When the (110) surface of manganese iron boride (Mn2Fe21B6) in Fm-3m is calculated with r²SCAN, the surface formation energy is 2.54 J/m^2.